Calculated properties

When tetragonal Ca2MgCu4 (space group I4/mcm, #140) is calculated with PET-OMAD-S (machine-learned potential), the volume per atom is 20.0 Å³/atom.
When monoclinic Ti2Ru3Ni2Al3 (space group C2/m, #12) is calculated with SCAN+rVV10 (remark: doubtful: it includes the strain energy of another functional's geometry), the heat of formation is -0.85 eV/atom.
When monoclinic Nb8NiPt3 (space group C2/m, #12) is calculated with r2SCAN, the average distance between Pt and its 12 nearest neighbours is 2.833 Å and the average distance between Ni and its 12 nearest neighbours is 2.820 Å.
We ran r2SCAN on monoclinic neodymium dioxide (space group C2/m, #12) and found that its calculated VBM–CBM gap is 1.77 eV.
When Ti2MoPd (space group Fm-3m) is calculated with r²SCAN+SOC, the heat of formation is -0.41 eV/atom.
We ran r²SCAN+D3(BJ)-ATM on a cadmium dopant on a vanadium site in zircon lutetium orthovanadate (1/6 substitution) (remark: doubtful: it includes the strain energy of another functional's geometry) and found that its substitution energy E_sub is 12.48 eV.
When the (10-10) surface of Ba3Se2Po (space group P-3m1) (12.3 Å film) is calculated with optB88-vdW, the electron affinity χ is 3.09 eV.
We ran SOGGA on Mo substituting for Nb in Nb2CuC (space group P63/mmc) (1 in 16) and found that its DOS near E_F (about ±0.4 eV) is 0.657 states/eV per atom.
We ran r2SCAN on a (010) slab of monoclinic YZrSe3 (space group P2_1/m, #11) (5.7-Å-thick slab) and found that its work function is 4.29 eV.
We ran r²SCAN+D3(BJ) on a freestanding sheet of monoclinic ordered PtSe1.5Te0.5 (space group Pm, #6) (layer count 1) (remark: doubtful) and found that its electron affinity χ is 4.10 eV.
When orthorhombic La2CoO4 (space group Cmce, #64) is calculated with WC, the DOS near E_F (about ±0.4 eV) is 0.377 states/eV per atom, the electron spin polarization in an energy window around E_F is -62.29 % and the largest local magnetic moment (spin contribution) is 1.967 μB. In experiments on it, the ordered moment is 2.9 μB (for Co).
We ran r2SCAN on a neutral missing zirconium atom in tetragonal Zr2WSi2 (space group P4/mbm, #127) (supercell of 30 atoms) and found that its DOS near E_F (about ±0.4 eV) is 0.420 states/eV per atom.
When monoclinic SrNi2In2 (space group C2/m, #12) is calculated with r²SCAN+rVV10, the DOS near E_F (about ±0.2 eV) is 0.630 states/eV per atom.
When cobaltkieserite (H2CoSO5) is calculated with OFR2, the calculated widest band gap in the vicinity of the Fermi level is 1.319 eV and the calculated occupied-unoccupied gap is 1.319 eV.
We ran MACE-MPA-0 (machine-learned potential) on Cu8Zn2GaGe (space group P-1) and found that its volume per atom is 12.9 Å³/atom.
When orthorhombic LaCuO3 (space group Ama2, #40) is calculated with LC-ωPBE, the calculated widest band gap in the vicinity of the Fermi level is 7.601 eV and the calculated occupied-unoccupied gap is 7.601 eV.